Simulation summary

According to SCAN+rVV10, Ga₆NP₅ in P3m1 (under biaxial strain of +0.5% in the (0001) plane) has a volume per atom of 18.8 Å3/atom.
At the GW (G₀W₀@r2SCAN) level, Sr₄As₂O in I4mm shows a calculated direct band gap of 2.261 eV.
According to optB88-vdW, Mg4CdZnS6 in P2/m (at 2 GPa) has an electron band mass of 0.30 mₑ.
According to DFT-PBEsol, UCu₂P₂O₁₀ in C2/m has a maximum site-projected spin moment of 0.611 Bohr magnetons.